FePtCuNi2 (space group Cm), R3m order with 40% unlike pairs
functional: MACE-MPA-0 (machine-learned potential)
total energy minus that of the Pm configuration in which 47% of pairs are unlike: -24.04 meV per atom